| Crystal | Symmetry | System | Functional | Remark | Highest phonon wavenumber at q = 0 (without LO–TO splitting) [1/cm] |
|---|---|---|---|---|---|
| TiGeO4 | I-4m2, #119 | fixed TiSnO4 cell | PBEsol | without LO-TO splitting | 605 |
| Rb2KTeH | P4/mmm | +2% uniaxial strain along [100] | SG4 | without LO-TO splitting | 684 |
| potassium copper iodide K2CuI | Cmcm, #63 | - | LDA | without LO-TO splitting | 237 |
| sodium gold oxide NaAuO2 | C2/m, #12 | - | PBEsol | without LO-TO splitting | 580 |